{"compound": "Ba2SrTi3O9", "space_group": "Cmm2", "method": "DFT (r2SCAN)", "average volume per atom [A^3/atom]": 12.6}